DFT results

ωB97M-V without VV10//ωB97X-D3(BJ) gives gaseous Lu(OH)2 (name: dihydroxolutetium) (remark: not checked against measurements) a mean electronic polarisability at zero frequency of 13.8 Å³. ωB97M-V without VV10//ωB97X-D3(BJ) predicts that gaseous MoMe(CO) (name: carbonyl(methyl)molybdenum) (remark: not checked against measurements) has a mean electronic polarisability at zero frequency of 12.7 Å³. ωB97M-V without VV10//ωB97X-D3(BJ) gives gaseous SnH2(NH2)2 (name: diamidodihydridotin) (remark: not checked against measurements) a mean electronic polarisability at zero frequency of 8.84 Å³. ωB97M-V without VV10//ωB97X-D3(BJ) gives gaseous NbCl5(NH3) (name: amminepentachloroniobium) (remark: not checked against measurements) a mean electronic polarisability at zero frequency of 20.0 Å³. ωB97M-V without VV10//ωB97X-D3(BJ) predicts that gaseous YI3 (name: yttrium triiodide) (remark: not checked against measurements) has a mean electronic polarisability at zero frequency of 21.9 Å³. ωB97M-V without VV10//ωB97X-D3(BJ) gives gaseous AlMe(NHMe) (name: methyl(methylamido)aluminium) (remark: not checked against measurements) a mean electronic polarisability at zero frequency of 11.3 Å³. ωB97M-V without VV10//ωB97X-D3(BJ) gives gaseous SnH3Cl (name: chlorotrihydridotin) (remark: not checked against measurements) a mean electronic polarisability at zero frequency of 8.15 Å³. ωB97M-V without VV10//ωB97X-D3(BJ) predicts that gaseous Al(MeCp)Me2 (name: dimethyl(methylcyclopentadienyl)aluminium) (remark: not checked against measurements) has a mean electronic polarisability at zero frequency of 17.2 Å³. ωB97M-V without VV10//ωB97X-D3(BJ) gives gaseous Ni(acac) (name: (acetylacetonato)nickel) (remark: not checked against measurements) a mean electronic polarisability at zero frequency of 14.4 Å³. ωB97M-V without VV10//ωB97X-D3(BJ) gives gaseous IrCp(CO)(PF3) (name: carbonyl(cyclopentadienyl)(trifluorophosphine)iridium) (remark: not checked against measurements) a mean electronic polarisability at zero frequency of 18.5 Å³. ωB97M-V without VV10//ωB97X-D3(BJ) gives gaseous GeH2(CO) (name: carbonyldihydridogermanium) (remark: not checked against measurements) a mean electronic polarisability at zero frequency of 8.22 Å³. ωB97M-V without VV10//ωB97X-D3(BJ) predicts that gaseous MnCl2 (name: manganese dichloride) (remark: not checked against measurements) has a mean electronic polarisability at zero frequency of 8.24 Å³. ωB97M-V without VV10//ωB97X-D3(BJ) gives gaseous TaCl3(NH2) (name: amidotrichlorotantalum) (remark: not checked against measurements) a mean electronic polarisability at zero frequency of 14.1 Å³. ωB97M-V without VV10//ωB97X-D3(BJ) gives gaseous Be(OH) (name: hydroxoberyllium) (remark: not checked against measurements) a mean electronic polarisability at zero frequency of 5.12 Å³. ωB97M-V without VV10//ωB97X-D3(BJ) gives gaseous TeHF (name: fluorohydridotellurium) (remark: not checked against measurements) a mean electronic polarisability at zero frequency of 6.02 Å³. ωB97M-V without VV10//ωB97X-D3(BJ) gives gaseous AlMe(OtBu) (name: (tert-butoxo)(methyl)aluminium) (remark: not checked against measurements) a mean electronic polarisability at zero frequency of 16.0 Å³. ωB97M-V without VV10//ωB97X-D3(BJ) gives gaseous ZnH(OMe) (name: hydrido(methoxo)zinc) (remark: not checked against measurements) a mean electronic polarisability at zero frequency of 6.40 Å³. ωB97M-V without VV10//ωB97X-D3(BJ) predicts that gaseous SiCl3(dmp) (name: trichloro(3-dimethylaminopropyl)silane) (remark: not checked against measurements) has a mean electronic polarisability at zero frequency of 20.0 Å³. ωB97M-V without VV10//ωB97X-D3(BJ) gives gaseous ZnMe(O2CH) (name: (formato)(methyl)zinc) (remark: not checked against measurements) a mean electronic polarisability at zero frequency of 8.04 Å³. ωB97M-V without VV10//ωB97X-D3(BJ) predicts that gaseous ReS3 (name: rhenium trisulfide) (remark: not checked against measurements) has a mean electronic polarisability at zero frequency of 15.8 Å³. ωB97M-V without VV10//ωB97X-D3(BJ) gives gaseous MoCp2Cl (name: chlorobis(cyclopentadienyl)molybdenum) (remark: not checked against measurements) a mean electronic polarisability at zero frequency of 22.4 Å³. ωB97M-V without VV10//ωB97X-D3(BJ) gives gaseous ScMe3 (name: trimethylscandium) (remark: not checked against measurements) a mean electronic polarisability at zero frequency of 11.9 Å³. ωB97M-V without VV10//ωB97X-D3(BJ) gives gaseous PdI (name: palladium monoiodide) (remark: not checked against measurements) a mean electronic polarisability at zero frequency of 9.87 Å³. ωB97M-V without VV10//ωB97X-D3(BJ) predicts that gaseous CHFBrI (name: bromofluoroiodomethane) (remark: not checked against measurements) has a mean electronic polarisability at zero frequency of 10.6 Å³. ωB97M-V without VV10//ωB97X-D3(BJ) predicts that gaseous AlF3(NCMe) (name: (acetonitrile)trifluoroaluminium) (remark: not checked against measurements) has a mean electronic polarisability at zero frequency of 7.46 Å³. ωB97M-V without VV10//ωB97X-D3(BJ) gives gaseous AsI (name: arsenic monoiodide) (remark: not checked against measurements) a mean electronic polarisability at zero frequency of 10.0 Å³. ωB97M-V without VV10//ωB97X-D3(BJ) predicts that gaseous FeF2(CO)2 (name: dicarbonyldifluoroiron) (remark: not checked against measurements) has a mean electronic polarisability at zero frequency of 7.91 Å³. ωB97M-V without VV10//ωB97X-D3(BJ) predicts that gaseous GeCl(OH)2 (name: chlorodihydroxogermanium) (remark: not checked against measurements) has a mean electronic polarisability at zero frequency of 8.33 Å³. ωB97M-V without VV10//ωB97X-D3(BJ) gives gaseous Re(NMe2) (name: (dimethylamido)rhenium) (remark: not checked against measurements) a mean electronic polarisability at zero frequency of 14.9 Å³. ωB97M-V without VV10//ωB97X-D3(BJ) gives gaseous OBr2 (name: oxygen dibromide) (remark: not checked against measurements) a mean electronic polarisability at zero frequency of 7.60 Å³. ωB97M-V without VV10//ωB97X-D3(BJ) gives gaseous Pd(PF3)2 (name: bis(trifluorophosphine)palladium) (remark: not checked against measurements) a mean electronic polarisability at zero frequency of 12.2 Å³. ωB97M-V without VV10//ωB97X-D3(BJ) gives gaseous ZrCl4(py) (name: tetrachloro(pyridine)zirconium) (remark: not checked against measurements) a mean electronic polarisability at zero frequency of 24.0 Å³.